Simulation summary

1. B2 CaCd (Pm-3m): DFT (PBEsol) cell volume per atom 26.8 Å³/atom